Within binary-encounter-Bethe (BEB) theory on Hartree-Fock orbitals with an ωB97M-V threshold, gaseous SiCl3(OAc) (name: (acetato)trichlorosilane) (remark: not checked against measurements) is found to have a total electron-impact ionization cross section at the peak of 17.4 Å² and an electron ionization (EI) cross-section peak energy of 80 eV.

Within PBEsol, a random distribution of interstitial hydrogen in cubic nickel disilicide (Fm$\bar{3}$m) (2.9 defects per 100 lattice sites) is found to have an RMS atomic displacement from lattice sites of 0.04 angstrom, a largest principal strain against the perfect crystal at equal volume (in any cell, uncertain by up to 2 points) of 0.6 %, a mean number of silicon neighbours around an interstitial of 8 and a mean number of nickel neighbours around an interstitial of 5.9.

An O atom (bonded to 3 In and 1 Zn at 1.94 to 2.22 Å) in amorphous In-Ga-Zn oxide (In:Ga:Zn = 5:1:3) (defect-free, quenched sample 3) was studied in r²SCAN with semicore states (remark: such values missed their lab check; a learned potential made the glass), where its ¹⁷O C_Q equals 2.76 MHz.

Gd on the Hf sublattice paired with a missing O atom at the 180° ferroelectric domain wall on (010) in polar orthorhombic (Pca2₁) HfO$_2$ (X$_2$^- mode keeps its sign across the DW, polar layers unshifted, q = +1, pair at (0, 0, 0) and (0.25, -0.25, 0.25) in the nonpolar reference cell, O_3c site, 1 pair/53 Å² of DW) was studied in r²SCAN on r²SCAN+rVV10 geometries (remark: not checked against measurements; uncorrected for its images' field, which can attract the wall; the defect changes its form as the wall passes), where its abs(ΔE) between the two domains equals 0.066 eV.